LiCuF₂ (R3̄m) (temperature: 300) was studied in Boltzmann equation in the hybrid HSE06, where its phonon ⟨Γ/ω⟩ at 300 K (HSE06, BTE) equals 9.77 %.
Within Boltzmann equation in the hybrid HSE06, Ca₂In₂S₅ (Pnma) (temperature: 300) is found to have a phonon ⟨Γ/ω⟩ at 300 K (HSE06, BTE) of 8.33 %.
Within Boltzmann equation in the hybrid HSE06, stannite-type Cu₂HgGeTe₄ (temperature: 300) is found to have a phonon ⟨Γ/ω⟩ at 300 K (HSE06, BTE) of 2.50 % and a wave-like tunneling fraction of κ_L at 300 K from the Boltzmann transport equation with HSE06 of 2.87 %.
Within Boltzmann equation in the hybrid HSE06, Ac2MnO5 (Pnma) (temperature: 300) is found to have a phonon ⟨Γ/ω⟩ at 300 K (HSE06, BTE) of 4.02 % and a wave-like tunneling fraction of κ_L at 300 K from the Boltzmann transport equation with HSE06 of 29.66 %.